First-principles data

Formula	Case	Functional	Remark	Absorption energy (B taken from gaseous BH3 minus 3/2 H2, negative if exothermic) [eV]	Energy relative to B on the surface [eV]
subsurface interstitial B under the Ru(10-11) surface	1.5 B atoms/nm², most stable site 2.15 to 4.3 Å deep	r2SCAN+rVV10 on rescaled rev-vdW-DF2 geometries	the same calculation in rev-vdW-DF2 missed its lab check on pure metals	-0.14	2.22